Computed values

We ran DFT-r2SCAN on As2Cu2La (space group Fmmm) and found that its volume is 19 Å³ per atom. We ran PET-OMat-S (machine-learned potential) on Ca3In4Ni4 (space group I-43m) (remark: without LO-TO splitting) and found that its highest-frequency Γ mode without LO–TO splitting is 283 cm-1. When Al3PtRu4Ti2 (space group Cm) is calculated with mBEEF, the near-Fermi-level density of states (DOS, window half-width ≈ 0.4 eV) is 0.351 states/eV per atom. When CoFe8Ni (space group P3m1) is calculated with MACE-MPA-0 (machine-learned potential), the formation enthalpy is 0.1 eV/atom. When the (100) surface of SrPt2CuGa (space group I-4m2) (6.3 Å film) is calculated with PBEsol+SOC (remark: doubtful), the near-Fermi-level density of states (DOS, window half-width ≈ 0.2 eV) is 0.374 states/eV per atom. We ran DFT-PBEsol on the (100) surface of CaPdZn2Ge (space group Imm2) (4.1 Å film) (remark: doubtful) and found that its near-Fermi-level density of states (DOS, window half-width ≈ 0.2 eV) is 0.591 states/eV per atom. We ran SevenNet-0 (machine-learned potential) on Cr2N8NbTaTi4 (space group C2/m) and found that its formation enthalpy is -1.2 eV/atom. We ran rVV10 on a neutral Sn-on-Se antisite (site 2 of 3) in Hf3SnSe8 (space group P2/m) (24-atom cell, from the pure elements) and found that its formation enthalpy is 0.9 eV. When a CaGeMg(100) slab (space group Pnma) (7.4 Å film) is calculated with DFT-HSE06, the average distance from each atom to its closest neighbor is 2.841 Å, the slab thickness between the outermost nuclei is 6.679 Å and the minimum interatomic distance is 2.709 Å. We ran DFT-HSE06 on CrMo4V8 (space group C2/m) (remark: doubtful: it includes the strain energy of another functional's geometry) and found that its formation enthalpy is 0.0 eV/atom. We ran DFT (LDA) on Ag2Pd (space group I4/mmm) and found that its near-Fermi-level density of states (DOS, window half-width ≈ 0.2 eV) is 0.347 states/eV per atom and its avg. Fermi velocity vF is 9.046 10⁵ m/s. We ran r2SCAN+SOC on a neutral vacancy on the Pt sublattice in MgPtRhSc (space group F-43m) (32-atom cell) and found that its near-Fermi-level density of states (DOS, window half-width ≈ 0.4 eV) is 0.412 states/eV per atom. We ran DFT-r2SCAN on an As3Ca4La2O2(101) slab (space group I4/mmm) (8.9 Å film) and found that its electron work function is 2.4 eV. We ran SCAN on SnGePb6 (space group P-42m) and found that its formation enthalpy is 0.1 eV/atom. We ran PET-OMAD-S (machine-learned potential) on the (100) surface of ZrCuSi2 (space group P4/nmm) (5.5 Å film) and found that its surface energy is 2.0 J/m². When CoRuTa (space group P63/mmc) is calculated with MACE-MPA-0 (machine-learned potential), the formation enthalpy is -0.3 eV/atom. When auricupride (AuCu3) is calculated with r2SCAN+D3(BJ), the near-Fermi-level density of states (DOS, window half-width ≈ 0.4 eV) is 0.269 states/eV per atom. We ran r2SCAN+D3(BJ)-ATM on a CuHf4Pd(110) slab (space group P4/mmm) (9.0 Å film) and found that its electron work function is 3.8 eV. When a neutral Si vacancy (next to 3 Ge, 2 Si and 5 W) in W3MoGe2Si6 (space group C2/m) (36-atom cell) is calculated with DFT-r2SCAN, the mean outward relaxation of the nearest neighbours around the defect is -0.028 Å and the maximum host-atom displacement is 0.184 Å. We ran TASK on an As2Cd(001) slab (space group P21/c) (12.3 Å film) and found that its computed min. direct gap is 0.453 eV. When a neutral vacancy on the Al sublattice (next to 5 Al, 1 Nb, 4 Ni and 4 Ru) in Al4Nb2Ni3Ru3 (space group P1) (36-atom cell) is calculated with DFT-r2SCAN, the maximum host-atom displacement is 0.108 Å. When As2Mg2Pt5 (space group P4/mmm) is calculated with MS-B86bl, the formation enthalpy is -0.5 eV/atom. When a Ca2InIr2(100) slab (space group P4/mbm) (13.7 Å film) is calculated with DFT-PBEsol, the near-Fermi-level density of states (DOS, window half-width ≈ 0.2 eV) is 0.501 states/eV per atom. We ran DFT-PBEsol on a TiNiSi-type CoGeMn(010) slab (3.7 Å film) and found that its electron work function is 4.5 eV. When a Cd-on-Ga substitution (2-fold site) in Ga4NiSc (space group P21/m) (1 in 16) is calculated with GAM, the near-Fermi-level density of states (DOS, window half-width ≈ 0.4 eV) is 0.332 states/eV per atom. When a Ni2ScTi(110) slab (space group P4/mmm) (6.4 Å film) is calculated with BEEF-vdW, the near-Fermi-level density of states (DOS, window half-width ≈ 0.2 eV) is 0.823 states/eV per atom. We ran DFT-r2SCAN on a Zn-on-Fe substitution in Co2FeW (space group P4/mmm) (1 in 8) and found that its near-Fermi-level density of states (DOS, window half-width ≈ 0.4 eV) is 0.736 states/eV per atom. We ran DFT-PBEsol on an AlInS2(110) slab (space group C2/m) (5.1 Å film) and found that its electron affinity is 2.9 eV. When HfLi2Pb2Rh2Ti (space group P-4m2) is calculated with LAK, the median photon energy of the optical transitions is 2.764 eV and the LiHfRhPb–LiTiRhPb mixing energy (F-43m endmembers as reference) is 1.974 meV per atom. When a Mo4PtTa5(101) slab (space group P4/mmm) (6.3 Å film) is calculated with DFT-PBEsol, the electron work function is 3.8 eV. We ran rev-vdW-DF2 on δ′-NTi2 and found that its near-Fermi-level density of states (DOS, window half-width ≈ 0.4 eV) is 0.499 states/eV per atom. We ran DFT-r2SCAN on the (10-11) surface of Y2Pd6B (space group R-3m) (9.7 Å film) and found that its average distance from each atom to its closest neighbor is 2.290 Å, its slab thickness between the outermost nuclei is 7.365 Å and its minimum interatomic distance is 2.073 Å.